First-principles data

Cu₃Te₂ in P4mm, tetragonal, under biaxial strain of +4.5% in the (001) plane by PET-OMat-S (machine-learned potential) -> E_strain 19.25 meV/atom, average in-plane normal stress (+ tensile, − compressive) 3.288 GPa
In₃GaAl₂Sb₆ in Cm, monoclinic, -1.2% strain applied along the [100] axis by SevenNet-l3i5+D3(BJ) (machine-learned potential) -> E_strain 0.641 meV/atom, σ (uniaxial, tension positive) -0.538 GPa
zinc-blende GeC in F4̄3m, cubic, +1.2% strain applied along the [111] axis by GFN1-xTB (tight binding) -> E_strain 1.714 meV/atom, σ (uniaxial, tension positive) 3.664 GPa
Mg₂GaVP₄ in I4̄, tetragonal, under biaxial strain of +2% in the (100) plane by PET-OMAD-S (machine-learned potential) -> E_strain 3.450 meV/atom, average in-plane normal stress (+ tensile, − compressive) 1.260 GPa
BiRuO₃ in R3c, rhombohedral, +1.5% strain applied along the [0001] axis by SevenNet-l3i5 (machine-learned potential) -> E_strain 0.543 meV/atom, σ (uniaxial, tension positive) 0.895 GPa
CuAu-ordered Ga2PAs in P-4m2, +1% biaxial strain in the (100) plane by GFN1-xTB (tight binding) -> E_strain 1.785 meV/atom, average in-plane normal stress (+ tensile, − compressive) 1.235 GPa
Sb, sheet, biaxially strained in plane by +2% by MS2 -> E_strain 8.197 meV/atom, average in-plane stress (tensile positive) 1.218 N/m
ordered WS₀.₅Se₁.₅ in P2/m, monoclinic, under biaxial strain of -1% in the (001) plane by GFN1-xTB (tight binding) -> E_strain 2.459 meV/atom, average in-plane normal stress (+ tensile, − compressive) -2.191 GPa
ZnO, sheet, +0.75% biaxial strain in its plane by rigid-ion Morse (force field) -> E_strain 2.387 meV/atom, average in-plane stress (tensile positive) 1.258 N/m
fluorite-type PbF₂, +3% (111) biaxial strain, out-of-plane dimension fixed by PBEsol -> E_strain 14.41 meV/atom, average in-plane normal stress (+ tensile, − compressive) 4.310 GPa
WMoS₂Te₂ in P3m1, trigonal, under biaxial strain of -3% in the (0001) plane by PET-OMAD-S+D3(BJ) (machine-learned potential) -> E_strain 25.85 meV/atom, average in-plane normal stress (+ tensile, − compressive) -7.541 GPa
IrPt2PdSi4 in Pm, -1.5% uniaxial strain along [001] by MACE-MPA-0 (machine-learned potential) -> E_strain 1.796 meV/atom, σ (uniaxial, tension positive) -2.556 GPa